| crystal | space group | case | theory | energy difference ΔE with respect to the unstrained lattice [meV per atom] | mean in-plane stress σ$_{∥}$ (positive = tensile) [GPa] |
|---|---|---|---|---|---|
| hexagonal Mg$_{3}$BN$_{3}$ (magnesium boronitride) | P6$_{3}$/mmc, no. 194 | biaxial ε$_{∥}$ = +1%, (11$\bar{2}$0) plane | PBEsol | 1.349 | 1.846 |